LaAuGa2Al4 (P4/mmm) / PBEsol+D3 / volume per atom: 18.8 Å³/atom
Ca2Rh3P (R-3m) / DFT-PBEsol / volume per atom: 16.4 Å³/atom
Pd5AuAgIn5 (Cm), +1% biaxial strain in (100), no Poisson relaxation / DFT-PBEsol / electronic density of states near the Fermi level (within about 0.4 eV): 0.390 states/eV per atom / ΔE vs. the undeformed cell: 2.715 meV per atom / average of the two in-plane principal stresses (tension taken as positive): 2.415 GPa
Hf2TiNi4Ge4 (Immm) / SG4 / electronic density of states near the Fermi level (within about 0.4 eV): 0.449 states/eV per atom
ordered Ta0.5Nb0.5B2 (Immm) / DFT (r2SCAN) / crystallographic density D_x: 9.568 g/cm3 / mean nearest-neighbour distance: 2.002 Å
Ba5Mg (C2/m) / HISS / lowest zone-centre optic mode frequency (negative when imaginary): 36.10 cm-1
Yb4Sb2O (I4/mmm) / DFT-PBEsol / volume per atom: 23.7 Å³/atom
Ga6SbN2As5 (Cm) / hybrid DFT (HSE06) / computed direct gap E_g,dir: 0.918 eV
MgCd2ZnSe4 (P-42m) / GAM / volume per atom: 28.7 Å³/atom
CoNi4Cu3 (P2/m), +2% biaxial strain in the (001) plane, other dimensions held / EAM (force field) / ΔE vs. the undeformed cell: 9.748 meV per atom / average of the two in-plane principal stresses (tension taken as positive): 6.329 GPa
TiW3Co8 (P-4m2) / DFT (r2SCAN) / magnetization M: 1.23 Bohr magnetons per atom
Cu4Ni (I4/mmm) / DFT-PBEsol / electronic density of states near the Fermi level (within about 0.2 eV): 0.527 states/eV per atom
nitrous oxide (Pnma), +1.12% [001]/[100] shear strain / HSE06+D3 (remark: doubtful: the differences between the cells may be largely numerical noise or rounding) / average electron effective mass: 1.58 m0
CaPb3Ge2O8 (C2), -1% [010] uniaxial strain / DFT (r2SCAN) / average electron effective mass: 1.29 m0
Fe6GaSi (P-6m2) / DFT-PBEsol / magnetization M: 1.52 Bohr magnetons per atom
K4InBrCl4 (Cm), -1.2% equibiaxial strain in (001) / AM05 (remark: doubtful) / average electron effective mass: 0.61 m0
FeAg3F7 (Cmmm) / hybrid DFT (HSE06) / largest on-site spin moment: 4.353 μB
TaPd5Zn4 (P4/mmm) / r²SCAN+rVV10 / volume per atom: 14.2 Å³/atom
Ga2SiO5 (Pnma), pressure: 3 GPa / MACE-MPA-0 (machine-learned potential) / volume per atom: 11.4 Å³/atom
Cs2NiF4 (I4/mmm) / HSEsol / computed electronic band gap: 5.85 eV
CsCl-type strontium telluride (Pm-3m) / DFT (r2SCAN) / average electron effective mass: 0.37 m0
Mg5Ag3 (Cmmm) / BEEF-vdW (remark: doubtful: it includes the strain energy of another functional's geometry) / formation energy: -0.15 eV/atom
NaLiWO4 (I-4), in the NaLiCrO4 lattice / LAK / average electron effective mass: 0.98 m0
C12H12I4CuN2 (P-1) / PBEsol+DMFT / max. long-lived d moment (PM state): 0.014 μB / largest instantaneous d-shell moment m_inst: 0.270 μB / quasiparticle mass enhancement factor m*/m_b: 1.001
Ga3AlBP5 (R3m) / DFT (r2SCAN) / average electron effective mass: 0.22 m0
Cs3Ag2I (P4/mmm) / DFT (LDA) (remark: doubtful: it relaxed to a cell whose proportions differ from the given one's by over 8%; without LO-TO splitting) / highest optical phonon frequency at Γ: 93 cm-1
In2CaGe (Fm-3m) / hybrid DFT (HSE06) / volume per atom: 25.9 Å³/atom
VSn3S7Se (P3m1) / HSE06+D3(BJ) / magnetization M: 0.08 Bohr magnetons per atom
beta-cobalt pyrophosphate, magnetic ordering: UUD / N12-SX / magnetization M: 0.18 Bohr magnetons per atom
CoNi2Ge4 (R-3m) / PET-OMat-S (machine-learned potential) / lowest zone-centre optic mode frequency (negative when imaginary): 99.67 cm-1
C23H11F5O2S2 (P-1), pressure: 1.5 GPa / DFT (LDA) / computed direct gap E_g,dir: 1.478 eV
TaCu5 (P-62m) / OFR2 / volume per atom: 12.5 Å³/atom